{"formula": "CdSb (cadmium antimonide)", "sg": "Pbca", "xc": "r2SCAN+rVV10", "shear modulus [GPa]": 21.9, "Young's modulus [GPa]": 57.2, "Poisson ratio": 0.31, "density [g/cm³]": 6.74, "hydrostatic bulk modulus [GPa]": 49.3, "universal anisotropy index": 0.31, "observed": "density = 6.92 g/cm³ (300 K)"}
{"formula": "MoSr3O6", "sg": "R-3", "xc": "r2SCAN", "shear modulus [GPa]": 37.6, "Young's modulus [GPa]": 100, "Poisson ratio": 0.34, "density [g/cm³]": 4.74, "hydrostatic bulk modulus [GPa]": 102, "universal anisotropy index": 0.37}
{"formula": "SmScO3 (samarium scandate)", "sg": "Pnma", "xc": "r2SCAN", "shear modulus [GPa]": 89.4, "Young's modulus [GPa]": 230, "Poisson ratio": 0.28, "density [g/cm³]": 6.37, "hydrostatic bulk modulus [GPa]": 176, "universal anisotropy index": 0.08}
{"formula": "ScFePt2", "sg": "P4/mmm", "xc": "r2SCAN", "shear modulus [GPa]": 74.7, "Young's modulus [GPa]": 196, "Poisson ratio": 0.31, "density [g/cm³]": 13.3, "hydrostatic bulk modulus [GPa]": 176, "universal anisotropy index": 0.25}
{"formula": "Al10Ru2U", "sg": "Cmcm", "xc": "r2SCAN", "shear modulus [GPa]": 78.0, "Young's modulus [GPa]": 193, "Poisson ratio": 0.24, "density [g/cm³]": 5.63, "hydrostatic bulk modulus [GPa]": 123, "universal anisotropy index": 0.14}
{"formula": "Bi4Ag3CaBa2", "sg": "P-4m2", "xc": "r2SCAN+rVV10", "shear modulus [GPa]": 20.6, "Young's modulus [GPa]": 53.8, "Poisson ratio": 0.31, "density [g/cm³]": 7.99, "hydrostatic bulk modulus [GPa]": 46.3, "universal anisotropy index": 0.04}
{"formula": "Sc3CuO", "sg": "Cmcm", "xc": "r2SCAN", "shear modulus [GPa]": 54.5, "Young's modulus [GPa]": 140, "Poisson ratio": 0.28, "density [g/cm³]": 4.44, "hydrostatic bulk modulus [GPa]": 107, "universal anisotropy index": 0.13}
{"formula": "Na3MoCl6 (sodium hexachloromolybdate(III))", "sg": "P-31c", "xc": "r2SCAN+U+rVV10", "shear modulus [GPa]": 9.2, "Young's modulus [GPa]": 24.4, "Poisson ratio": 0.33, "density [g/cm³]": 2.57, "hydrostatic bulk modulus [GPa]": 23.8, "universal anisotropy index": 0.21}
{"formula": "Sr4Te3S", "sg": "P2/c", "xc": "r2SCAN+rVV10", "shear modulus [GPa]": 25.6, "Young's modulus [GPa]": 63.2, "Poisson ratio": 0.24, "density [g/cm³]": 4.60, "hydrostatic bulk modulus [GPa]": 39.8, "universal anisotropy index": 0.83}
{"formula": "CuFeCr2O7", "sg": "P1", "xc": "r2SCAN+U", "shear modulus [GPa]": 48.5, "Young's modulus [GPa]": 125, "Poisson ratio": 0.29, "density [g/cm³]": 4.33, "hydrostatic bulk modulus [GPa]": 93.5, "universal anisotropy index": 0.34}
{"formula": "RuRh2O6", "sg": "P4_2/mnm", "xc": "r2SCAN", "shear modulus [GPa]": 107, "Young's modulus [GPa]": 283, "Poisson ratio": 0.32, "density [g/cm³]": 7.16, "hydrostatic bulk modulus [GPa]": 261, "universal anisotropy index": 2.5}
{"formula": "Ge2ON2", "sg": "Imm2", "xc": "r2SCAN", "shear modulus [GPa]": 59.1, "Young's modulus [GPa]": 144, "Poisson ratio": 0.22, "density [g/cm³]": 4.56, "hydrostatic bulk modulus [GPa]": 78.3, "universal anisotropy index": 2.7}
{"formula": "Zn4Pt5Pd4", "sg": "I4/m", "xc": "r2SCAN", "shear modulus [GPa]": 57.7, "Young's modulus [GPa]": 158, "Poisson ratio": 0.37, "density [g/cm³]": 14.6, "hydrostatic bulk modulus [GPa]": 198, "universal anisotropy index": 1.1}
{"formula": "WFeO4Cl", "sg": "P4/nmm", "xc": "r2SCAN+U+rVV10", "shear modulus [GPa]": 18.3, "Young's modulus [GPa]": 48.5, "Poisson ratio": 0.32, "density [g/cm³]": 4.92, "hydrostatic bulk modulus [GPa]": 27.7, "universal anisotropy index": 7.0}
{"formula": "GaPt3Mg2", "sg": "R-3m", "xc": "r2SCAN", "shear modulus [GPa]": 68.2, "Young's modulus [GPa]": 178, "Poisson ratio": 0.31, "density [g/cm³]": 11.7, "hydrostatic bulk modulus [GPa]": 154, "universal anisotropy index": 0.91}
{"formula": "FeMn3V4", "sg": "Pmmm", "xc": "r2SCAN", "shear modulus [GPa]": 86.2, "Young's modulus [GPa]": 200, "Poisson ratio": 0.16, "density [g/cm³]": 6.63, "hydrostatic bulk modulus [GPa]": 98.5, "universal anisotropy index": 0.00}